Simulation summary

formula	symmetry	system	functional	result
Ti2MoAl	#225	-	LAK	formation energy from the elements -0.4 eV/atom
Ti2PdNiZn2In2	#115	on the lattice of Zr2PdNiZn2In2	vdW-DF-cx	mean density of states in a window of roughly ±0.2 eV centred on E_F 0.570 states/eV per atom
defect chalcopyrite cadmium gallium telluride	#82	on the lattice of MgGa2Te4	revPBE0	calculated minimum direct band gap 2.610 eV
Ba2CrVSO5	#107	on the lattice of Ba2CrNbSO5	AM05	magnetic moment 0.3 μB per atom